{"compound": "gaseous Mn(CF3)(CO)4", "system": "name: tetracarbonyl(trifluoromethyl)manganese", "method": "ωB97M-V without VV10//ωB97X-D3(BJ)", "remark": "not checked against measurements", "mean static electronic polarizability volume α′ [Å³]": 15.2}
{"compound": "gaseous SbMe2(OiPr)", "system": "name: isopropoxodimethylantimony", "method": "ωB97M-V without VV10//ωB97X-D3(BJ)", "remark": "not checked against measurements", "mean static electronic polarizability volume α′ [Å³]": 16.8}
{"compound": "gaseous W(CO)5(thf)", "system": "name: pentacarbonyl(tetrahydrofuran)tungsten", "method": "ωB97M-V without VV10//ωB97X-D3(BJ)", "remark": "not checked against measurements", "mean static electronic polarizability volume α′ [Å³]": 26.7}
{"compound": "gaseous BMe2(dmp)", "system": "name: (3-dimethylaminopropyl)dimethylborane", "method": "ωB97M-V without VV10//ωB97X-D3(BJ)", "remark": "not checked against measurements", "mean static electronic polarizability volume α′ [Å³]": 16.1}
{"compound": "gaseous Ti(OtBu)4", "system": "name: tetrakis(tert-butoxo)titanium", "method": "ωB97M-V without VV10//ωB97X-D3(BJ)", "remark": "not checked against measurements", "mean static electronic polarizability volume α′ [Å³]": 37.7}
{"compound": "gaseous SeCl(NHtBu)", "system": "name: (tert-butylamido)chloroselenium", "method": "ωB97M-V without VV10//ωB97X-D3(BJ)", "remark": "not checked against measurements", "mean static electronic polarizability volume α′ [Å³]": 15.4}
{"compound": "gaseous TeH(NHtBu)", "system": "name: (tert-butylamido)hydridotellurium", "method": "ωB97M-V without VV10//ωB97X-D3(BJ)", "remark": "not checked against measurements", "mean static electronic polarizability volume α′ [Å³]": 14.9}
{"compound": "gaseous AlCl2(hmds)", "system": "name: (bis(trimethylsilyl)amido)dichloroaluminium", "method": "ωB97M-V without VV10//ωB97X-D3(BJ)", "remark": "not checked against measurements", "mean static electronic polarizability volume α′ [Å³]": 26.1}